Mo4Zr (space group I4/m) | PET-OMat-S (machine-learned potential) | volume: 17 Å³/atom